- SnSe3 (#139): r2SCAN+rVV10 E_form -0.10 eV atom⁻¹
- GaRuNbO6 (P21/c): r²SCAN E_form -2.04 eV atom⁻¹
- NaNiOsO4 (Pmc21): r2SCAN+U E_form -1.40 eV atom⁻¹
- Mg2ZrAu (#62): r²SCAN E_form -0.28 eV atom⁻¹
- BaAgZnO3 (#25): r²SCAN E_form -1.60 eV atom⁻¹
- Sc2NbO5 (Pnnm), no spin: r²SCAN E_form -3.40 eV atom⁻¹
- InSi2Sb (#164): r2SCAN+rVV10 E_form 0.15 eV atom⁻¹
- LiHg2InS4 (#121): r2SCAN+rVV10 E_form -0.66 eV atom⁻¹
- SrB4O7 (strontium tetraborate) (#5): HSE E_form -2.72 eV atom⁻¹ [measured: SrB4O7 (orthorhombic, Pmn21): formation enthalpy = -3332.6 kJ/mol (298 K)]
- PbSnMoO6 (P3): r²SCAN E_form -1.78 eV atom⁻¹
- CaCuNiTe3 (#1): r²SCAN E_form -0.65 eV atom⁻¹
- BaCuZnGe2 (#119): r2SCAN+rVV10 E_form -0.41 eV atom⁻¹
- Y2FeS5 (#2): HSE06+D3 E_form -1.67 eV atom⁻¹
- CsLiMg3Co8Si16O40F8 (#12): r2SCAN+U+rVV10 E_form -2.80 eV atom⁻¹
- Ni3In2O6 (C2/m): r²SCAN E_form -1.37 eV atom⁻¹
- Mg3Mo (#129): r²SCAN E_form 0.07 eV atom⁻¹